DFT results

| Formula | Symmetry | Theory | Real part of the relative permittivity at 633 nm | Absorptive part ε2 of the complex permittivity for 633 nm light |
|---|---|---|---|---|
| rhombohedral Au2Pt | R-3m | r2SCAN meta-GGA | -11 | 17 |